Computed values

[SevenNet-0 (machine-learned potential)] NbTiSr₂O₆ (P4/mmm): average volume per atom = 13.0 Å³/atom
[DFT-PBEsol] ε-TaN (10-10) surface (P-62m), film thickness 12.0 Å: WF = 4.45 eV; vs experiment: TaN (phase not stated): work function 4.3 eV (film, approximate, gate metal)
[PW91] ordered Rb₀.₅K₀.₅Cl (110) surface (P4/mmm), film thickness 12.5 Å: calculated direct band gap = 4.910 eV
[GFN1-xTB (tight binding)] Si₄Ge₃C (P-43m): average volume per atom = 19.5 Å³/atom
[DFT (LDA)] WGeSi (100) surface (Ibam), film thickness 8.0 Å: WF = 4.69 eV
[DFT-PBE] WS2, Sb substituting for S in a sheet, under -2% of biaxial strain in its plane, 1 in 24: substitution energy E_sub = 2.71 eV
[DFT-PBE] RbTl₅Cl₅Br (Pmmm): calculated largest gap near EF = 2.621 eV, calculated ε(lowest unoccupied) − ε(highest occupied) = 2.621 eV
[DFT-PBE] CaCN₂ (11-20) surface (R-3m), film thickness 3.7 Å: E_vac − E_CBM = 1.96 eV
[DFT (LDA)] AlTiO₃ (11-20) surface (R3c), film thickness 4.9 Å: net spin moment = 0.20 Bohr magnetons per atom
[DFT-PBEsol] ordered Ge₁.₅Si₁.₅N₄ (P-6), substitutional oxygen impurity at the nitrogen site (next to 3 Ge), doped with 12.5% oxygen: calculated largest gap near EF = 2.248 eV, calculated ε(lowest unoccupied) − ε(highest occupied) = 0.000 eV
[DFT (LDA)] Sn₂HfS₅Se (P3m1), substitutional phosphorus impurity at the selenium site, substituted fraction x = 1/4 (remark: doubtful: the moment doesn't fit the electron count, so bands are partly filled on this k-mesh): total spin moment per cell = 0.777 μB, max. atomic spin moment ms = 0.269 μB
[PBE+D3] SC16 GaAs (Pa-3), Sn substituting for As, 1 in 16: calculated ε(lowest unoccupied) − ε(highest occupied) = 0.000 eV
[DFT (LDA)] ordered Ga₀.₃₇₅Al₀.₆₂₅As (P3m1), neutral gallium antisite on the aluminum site (site 5 of 5), 48-atom host supercell, chemical potentials taken from the elemental phases (remark: doubtful: it includes the strain energy of another functional's geometry): E_f = 0.37 eV
[revTPSS] AlLiO₂ (001) surface (P4₁2₁2), film thickness 4.7 Å: calculated electronic band gap = 3.70 eV
[PBE+D3(BJ)] ordered W₀.₅Mo₀.₅Te₂ (Pmn2₁), 2D sheet, 2-layer slab: cleavage energy = 0.60 J/m²
[DFT (LDA)] Sn₂TiS₄Se₂ (P3m1), neutral selenium vacancy (next to 3 Ti), 36-atom simulation cell (remark: doubtful: the moment doesn't fit the electron count, so bands are partly filled on this k-mesh): total spin moment per cell = 1.875 μB, max. atomic spin moment ms = 0.636 μB
[DFT-PBE] CoMoTa₂ (110) surface (Fm-3m), film thickness 8.9 Å: near-Fermi-level density of states (DOS, window half-width ≈ 0.2 eV) = 0.850 states/eV per atom, degree of spin polarisation around EF = 7.20 %, max. atomic spin moment ms = 0.995 μB
[DFT-PBE] marcasite-type FeSe₂ (Pnnm), substitutional antimony impurity at the selenium site, substituted fraction x = 1/16 (remark: doubtful: the moment doesn't fit the electron count, so bands are partly filled on this k-mesh): total spin moment per cell = 0.817 μB, max. atomic spin moment ms = 0.158 μB
[DFT-r2SCAN] CdPbSSe (11-20) surface (R3m), film thickness 10.6 Å: ionization energy = 5.43 eV
[DFT-PBEsol] Ni₂PdFe (100) surface (I4/mmm), film thickness 5.4 Å: net spin moment = 1.20 Bohr magnetons per atom
[DFT-PBE] WP2 (Cmc21), (010) surface, 5.6 Å film: WF = 5.10 eV
[DFT-PBEsol] cubic GaN (110) surface, film thickness 11.3 Å: mean NN distance = 1.912 Å, extent of the slab's atomic coordinates along the surface normal = 9.608 Å, minimum interatomic distance = 1.844 Å
[DFT-HSE06] GeCrTe₃, 2D sheet: max. atomic spin moment ms = 3.338 μB
[DFT-HSE06] SrCdSnH2 (P3m1), (11-20) surface, 11.9 Å film: calculated electronic band gap = 0.69 eV
[DFT-PBE] ZrHf₂S₅Se (Cm), 2D sheet, 2-layer slab (remark: doubtful): ionization energy = 6.27 eV
[PET-OMat-S (machine-learned potential)] ordered Ga₀.₅Al₀.₅P (Pmc2₁): average volume per atom = 20.9 Å³/atom
[HSE06@PBE] Ge₂CO₂ (I-4m2), 2D sheet, 1-layer: calculated electronic band gap = 3.05 eV
[DFT-PBEsol] In₉Co₂K (P6/mmm), neutral cobalt vacancy, 24-atom simulation cell: near-Fermi-level density of states (DOS, window half-width ≈ 0.4 eV) = 0.427 states/eV per atom
[DFT-PBE] rock salt CsCl (110) surface, film thickness 14.6 Å (remark: doubtful: it includes the strain energy of another functional's geometry): specific surface energy = 0.18 J/m²
[PBE+D3(BJ)] LiO₄I (I4₁/a), 2D sheet, 3-layer slab: me* = 0.81 m_e
[DFT-r2SCAN] Ta₂SrBaO₆ (P4/mmm), neutral oxygen vacancy (site 3 of 3), 30-atom simulation cell: near-Fermi-level density of states (DOS, window half-width ≈ 0.4 eV) = 0.243 states/eV per atom
[DFT-r2SCAN] AlLaCaO₄ (I4mm), substitutional germanium impurity at the aluminum site, substituted fraction x = 1/5 (remark: doubtful): total spin moment per cell = 0.111 μB, max. atomic spin moment ms = 0.013 μB